Simulation summary

compound & symmetry & functional & result \\
\hline
cubic AlCr$_{5}$Se$_{8}$ & F$\bar{4}$3m, cubic & r2SCAN & first-neighbor distance r(Al–Se) 2.43 Å; first-neighbor distance r(Cr–Se) 2.48 Å \\
monoclinic La$_{2}$B$_{8}$O$_{15}$ & P2/c, monoclinic & r2SCAN & first-neighbor distance r(B–O) 1.41 Å; first-neighbor distance r(La–O) 2.32 Å \\
trigonal V$_{5}$S$_{6}$ & P$\bar{3}$1c, trigonal & r2SCAN & first-neighbor distance r(V–S) 2.43 Å \\
CrB-type YSi & Cmcm, orthorhombic & r2SCAN & Si–Si nearest-neighbor distance 2.50 Å; first-neighbor distance r(Y–Si) 2.96 Å \\